Simulation summary

Compound  Method  First-electron relaxation energy [eV]  Optical trap depth of the first electron [eV]  Defect correlation energy U [eV]  Binding energy Eb [eV]
threefold-coordinated oxygen vacancy adjacent to Si and Sr in ZrO2 at Δμ(O) = −3 eV  HSE06  1.54  2.15  -0.774  2.84